Calculated properties

* Ge(100)-p(2×2) (clean, buckled dimers), B atom (in BCl2; bonded to 2 Cl, and to Ge of the surface) of reacted BCl3 (split into BCl2 (on Ge) and Cl (on Ge)), adsorbed at an areal density of 0.78/nm²: HSE06 ΔSCF on r²SCAN+rVV10 geometries (remark: its lab check passed, but had no case like this; other products may be lower; less sure, as electrons probably drifted into a level that the hole pulls down) B 1s binding energy (referenced to the vacuum level of the adsorbate-free surface, calibrated to one measured line) 195.98 eV
* Si27C18O45H54 supercell representing low-k OSG (SiCOH) with 2 terminal methyls per 3 Si, reaction Si-CH3 + H2O → Si-OH + CH4 of one molecule with one Si-CH3 bond, a single 1.83 Å bond, picked for its low TS energy, between the attacked Si (bound to 3 O, 1 C) and the leaving C (bound to 3 H, 1 Si, angles to the bond 110°, 111°, 113°): PBE0-D3(BJ) on r²SCAN+rVV10 geometries (remark: not checked against measurements; the glass is a bond-switching model) ΔE(free molecule + empty glass → pre-reaction complex) -0.35 eV
* reaction Ni(iPr-dad)2(g) + SiH4(g) → NiSi(s) + 10/3 CH3CHCH2(g) + 2 CH3CN(g) + 2 HCN(g) + 4 H2(g), iPr-dad: 1,4-diisopropyl-1,4-diazabutadiene: r²SCAN+rVV10//rev-vdW-DF2 (remark: this method missed its lab check, putting depositions too far uphill) ZPE-uncorrected reaction energy (electronic energies only) 6.37 eV, ΔG at 200 °C with each gas at 1 bar -1.86 eV, ΔG at 300 °C with each gas at 1 bar -3.35 eV, ΔG at 400 °C with each gas at 1 bar -4.84 eV
* the gas-phase dissociative ionization e⁻ + 4-NCC6H4NH2 → C6H6N (SMILES Nc1cc[c]cc1) + CN⁺ + 2 e⁻, parent molecule: 4-aminobenzonitrile: ωB97M-V//ωB97X-D3(BJ) 0 K thermochemical threshold energy 20.04 eV
* Ni vacancy on Ni-terminated δ-Ni2Si(100), bulk-truncated surface, most stable termination: r2SCAN meta-GGA (remark: not checked against measurements; a lower path may exist) hop-rate prefactor across [010] (Vineyard, harmonic approximation) 210 THz, imaginary frequency at the top of the migration barrier across [010], given as a positive number 2.2 THz
* bare Ir(111) surface, F atom (in FN; bonded to N) of reacted NF3 (split into FN (on Ir) and 2 × F (on Ir)), adsorbed at an areal density of 0.98/nm²: PBEsol ΔSCF on r²SCAN+rVV10 geometries (remark: not checked against measurements; other products may be lower) chemical shift of the fluorine 1s binding energy relative to fluorine bonded to nitrogen in NF3 vapour, corrected by adding the work function of the adsorbate-free surface -4.99 eV
* wurtzite GaN (P63mc), interstitial Mo, net spin 2 μB at charge +4 and 3 μB at charge +3, in a metastable form at charge +4: r2SCAN meta-GGA (remark: one charge would lose its carrier to a band) mass-weighted structural difference ΔQ = (Σ m_i ΔR_i²)^½ between charge states +4 and +3 2.47 amu^½ Å, ΔR_max between charge states +4 and +3 0.15 Å
* the reaction MoI4(g) + SiH4(g) → Mo(s) + SiI4(g) + 2 H2(g): r²SCAN+rVV10//rev-vdW-DF2 (remark: this method missed its lab check, putting depositions too far uphill) ZPE-uncorrected reaction energy (electronic energies only) -1.40 eV, ΔG at 200 °C with each gas at 1 bar -1.78 eV, ΔG at 300 °C with each gas at 1 bar -1.85 eV, ΔG at 400 °C with each gas at 1 bar -1.92 eV
* (dimethylamino)trimethylsilane adsorbed on clean Ru(0001), intact molecule, surface coverage 0.99 nm^-2: vdW-DF2 (remark: the same calculation in r2SCAN+rVV10 missed its lab check) E_slab+ads − E_slab − E_ads,free -0.71 eV
* bare ruthenium(0001) versus amorphous SiO2, OH coverage 4.1 nm⁻², initial uptake of (benzene)(1,3-cyclohexadiene)ruthenium after the inhibitor acetylacetone (enol) (100 Pa; a layer with a one-molecule gap in each cell wherever it stays), 10 Pa precursor partial pressure: transition-state theory on optB88-vdW//r²SCAN+rVV10 (no better than guessing on published processes) (remark: r2SCAN+rVV10 missed its lab check on sticking probabilities; first steps on ideal surfaces, not a film's selectivity; one patch of a glass that a learned potential made; the limits are for a further step that takes 1 s or no time; the slab has a lower form; this approach missed its lab check on selectivity; uptake on Ru(0001) is rough; uptake on SiO2 may be too low) lower bound on the orders of magnitude by which uptake is faster on Ru(0001) than on SiO2 at 150 °C -0.2, lower bound on the orders of magnitude by which uptake is faster on Ru(0001) than on SiO2 at 250 °C -2.6, lower bound on the orders of magnitude by which uptake is faster on Ru(0001) than on SiO2 at 350 °C -2.8, upper limit of the log10 uptake-rate ratio Ru(0001)/SiO2 at 150 °C 0.8, upper limit of the log10 uptake-rate ratio Ru(0001)/SiO2 at 250 °C 4.5, upper limit of the log10 uptake-rate ratio Ru(0001)/SiO2 at 350 °C 6.9
* (20-21)/(20-21) symmetric tilt interface with common [1-210] axis between two grains of hcp Ti: r2SCAN meta-GGA (remark: r2SCAN puts another bulk phase lower) maximum interstitial hole radius (hole center to nearest nucleus) 2.05 Å
* gas-phase dissociative ionization e⁻ + Zr(MeCp)(OMe) → Zr(MeCp) + OCH3⁺ (rearranged) + 2 e⁻: B2GP-PLYP-D3(BJ)//ωB97X-D3(BJ) (remark: not checked against measurements; a ground state's spin is unsure; an electronic state is unsure) 0 K thermochemical threshold energy 12.70 eV